Simulation summary

* monoclinic hafnium dioxide in P21/c, Ba–F complex (Ba_Hf–F_i), -3 charge state, on the oxygen site with 3 hafnium neighbors between 2.04 and 2.14 Å: r²SCAN Bader charge of O (one atom 3.7 Å from the defect's centre) -1.33 e, Bader charge of O (mean over 2 atoms 4.0 Å from the defect's centre) -1.35 e
* A-type lanthanum(III) oxide, N–Y complex (N_O–Y_La), charge -1, on the O site with 6 La at 2.73 Å, atom: O with 1 Y at 2.35 Å and 3 La at 2.35 Å, 2.3 Å from the defect: r²SCAN Bader charge of O (ground state) -1.38 e, change in the Bader charge of O (from the perfect crystal) -0.02 e